Computed values

Hf2Ti3CN4 (space group R3m) / DFT-r2SCAN / computed energy gap: 0.00 eV